ordered Rb₂K₄Sb₀.₅As₀.₅Bi (space group Imm2), at a pressure of 1 GPa / mTASK / calculated minimum vertical band gap 3.050 eV
TiTaO₄ (space group C2/m) / r²SCAN / V/N 13.0 Å³/atom
La₄Y₂Ge₃Se₃ (space group Cm) / PBEsol / density of states within about 0.4 eV of the Fermi energy 0.404 states/eV per atom / energy difference ΔE with respect to the C2/m ordered configuration -3.720 meV atom⁻¹
LaSH (space group P-6m2), at 12 GPa / evGW0@r²SCAN / calculated minimum vertical band gap 3.996 eV